Computed values

Formula	Case	Method	Remark	¹⁷O quadrupolar coupling constant C_Q [MHz]
melt-quenched amorphous InGaZnO$_{4}$ (quench rate 3 K/ps)	O atom (bonded to 2 Ga and 2 Zn; 3.22 Å from the defect) at an O vacancy (charge +2; the missing O was bonded to 2 In, 1 Ga and 1 Zn; nearest metals In at 2.3 Å, Zn at 2.4 Å, In at 2.4 Å, Ga at 2.7 Å and Zn at 3.2 Å)	LAK on r2SCAN geometries	such values missed their lab check; a learned potential made the glass	1.86